With DFT (r2SCAN), we obtain for TaW2As [P4/nmm] a shear modulus of elasticity of 124 GPa and an E-modulus of 291 GPa. Calculations on Ca$_{4}$AgZn$_{3}$ [Pmm2, No. 25] with DFT (r2SCAN) yield a net spin moment of 0.00 Bohr magnetons per atom. With hybrid DFT (HSE06), we obtain for WSi2P2 [P63/mmc] a computed VBM–CBM gap of 0.56 eV. With DFT-PBEsol, we obtain for Sr4La12Ni16Sn29Sb3 [Cmm2] an average volume per atom of 23.1 A^3/atom. Calculations on WMoC(210) [P2$_{1}$/c, No. 14] with DFT (r2SCAN) yield an electron work function of 3.87 eV. Calculations on the (411) surface of La2Ti3O9 [I23] with DFT (r2SCAN) yield a surface energy γ of 0.88 J/m2. Calculations on RbGaSe3 [Cc] with hybrid DFT (HSE06) yield a computed VBM–CBM gap of 2.57 eV. Calculations on the (001) surface of La4AgCu3O4Se4 [P-42m] with DFT (r2SCAN) yield a surface energy γ of 0.82 J/m2. Calculations on Rb$_{2}$O$_{2}$ [Immm, No. 71] with an optimally tuned hybrid (PBE-based) yield a short-range HFX fraction α$_{SR}$ (tuned) of 36.0 % and a spatial spread of the Wannier orbital on which the hybrid functional is tuned of 1.86 Å². With G0W0 with spin-orbit coupling, we obtain for CdAl4O7 [C2/c] a computed VBM–CBM gap of 6.13 eV. With DFT (r2SCAN), we obtain for Dy$_{3}$Al$_{5}$O$_{12}$ [Ia-3d, No. 230] a high-frequency dielectric constant ε$_{∞}$ (r2SCAN) of 3.41. With DFT (r2SCAN), we obtain for KBaBiHfO6 [F-43m] a net spin moment of 0.00 Bohr magnetons per atom. Calculations on RbHg$_{4}$In$_{2}$Ga$_{3}$Se$_{6}$S$_{6}$(01-1) [P1, No. 1] with DFT (r2SCAN) yield a surface energy γ of 0.33 J/m2. With hybrid DFT (HSE06), we obtain for Ag$_{8}$PbMg$_{16}$CdGa$_{6}$S$_{32}$ [P-42m, No. 111] (carriers: electrons) a minimum vertical separation between the two lowest conduction bands near the CBM (HSE06, up to 5 eV) of 1.42 eV. With derived from HSE06, and from the study of a defect (r²SCAN, against HSE06's band edges, with one trapped carrier's self-interaction removed), we obtain for a Be atom occupying a B lattice site (Be$_{B}$) in CaGe(BO$_{3}$)$_{2}$ [R-3, No. 148] an energy separation between the dopant's acceptor level and the closer band edge of 2.03 eV. Calculations on Hf$_{3}$ZrO$_{6}$ [Cmm2, No. 35] with DFT (r2SCAN) yield a bulk modulus B$_{0}$ of 257 GPa. With hybrid DFT (HSE06), we obtain for In$_{17}$CmAs$_{6}$Se$_{36}$ [P1, No. 1] a computed VBM–CBM gap of 1.45 eV. With DD-RSH-CAM with spin-orbit coupling, we obtain for Li$_{3}$Cu$_{2}$Al$_{5}$S$_{10}$ [Pna2$_{1}$, No. 33] a computed VBM–CBM gap of 4.86 eV. Calculations on Zn$_{2}$SnSiAs$_{4}$ [I-4, No. 82] with DFT (r2SCAN) yield a density ρ of 5.14 g/cc, a decomposition energy ΔE$_{d}$ (compound minus competing phases) of 7 meV/atom and an E$_{coh}$ of 3.06 eV per atom. Calculations on Ti$_{19}$GeS$_{36}$ [P-3m1, No. 164] with DFT (r2SCAN) yield a shear modulus of elasticity of 30 GPa and an E-modulus of 72 GPa. Calculations on anticotunnite Li$_{2}$O(011) with DFT (r2SCAN) yield a surface energy γ of 0.83 J/m2. Calculations on base-centered orthorhombic (BCO) TiNi with DFT (r2SCAN) yield a mean formation energy of a set of vacancies of 2.08 eV. With DFT (r2SCAN), we obtain for Ni$_{4}$N(100) [Pm-3m, No. 221] (remark: on the Ni side of (100), with the saddle 0.77 eV below the gas) an activation barrier E$_{a}$ for dissociative adsorption of H$_{2}$(g) calculated with the r2SCAN functional of 0 eV. Calculations on Er$_{3}$SiSe$_{2}$ [Immm, No. 71] with DFT (r2SCAN) (remark: 4f levels left out) yield a computed VBM–CBM gap of 0.00 eV. With DFT (r2SCAN), we obtain for ScTaN$_{2}$ [P6$_{3}$/mmc, No. 194] a density ρ of 9.83 g/cc, an E$_{coh}$ of 7.26 eV per atom and a DOS(E$_{F}$) of 0.007 per eV per atom. With DFT (r2SCAN), we obtain for FeNi$_{3}$Pt$_{2}$ [Cmmm, No. 65] a shear modulus of elasticity of 98 GPa and an E-modulus of 257 GPa. With DFT (r2SCAN), we obtain for BeSnAsP(10-1) [Cc, No. 9] a surface energy γ of 0.95 J/m2. Calculations on CdZn$_{2}$BeTe$_{4}$ [Pmc2$_{1}$, No. 26] with r²SCAN+rVV10 yield a net spin moment of 0.00 Bohr magnetons per atom. With DD-r²SCANH with spin-orbit coupling, we obtain for CdI2-type GeI$_{2}$ a smallest vertical gap relative to the band gap E$_{g}$, both from DD-r2SCANH of 0.00 eV. Calculations on KInGe$_{4}$Se$_{10}$ [I-4, No. 82] with r²SCAN+rVV10 yield a density ρ of 3.58 g/cc, a decomposition energy ΔE$_{d}$ (compound minus competing phases) of 45 meV/atom and an E$_{coh}$ of 3.39 eV per atom. With r²SCAN+rVV10, we obtain for CdZn$_{4}$Se$_{5}$ [I-4, No. 82] a ΔE$_{f}$ of -0.80 eV per atom. With r²SCAN+rVV10, we obtain for Sr$_{2}$ZnP$_{2}$ [Cmc2$_{1}$, No. 36] a bulk modulus B$_{0}$ of 52 GPa.